Calculated properties

Calculations on the (010) surface plane of orthorhombic Hf(CN₂)₂ (Pbcn, no. 60) with r2SCAN+rVV10 yield a surface formation energy of 0.66 J/m^2.

With r2SCAN+DMFT at 600 K with a fixed double counting, we obtain for perovskite ErNiO₃ (Pnma, no. 62) (double counting: fixed, bands: r2scan, kelvin: 600) (remark: 4f levels left out) a relative DMFT spectral weight of the magnetic ions at the poorer gap edge (taken as 0 for no gap or a gap set by a wide band) of 15 %.

With r²SCAN, we obtain for SrGa2S4 (Cccm) a mean atomic volume of 23.9 A^3/atom.

With r²SCAN, we obtain for ZrIn3 (I4/mmm) a density of 8.08 g cm⁻³, a formation energy with respect to competing phases of -8 meV atom⁻¹, a cohesive energy Ec of 3.55 eV per atom and a density of states at the Fermi level of 0.32 per eV per atom.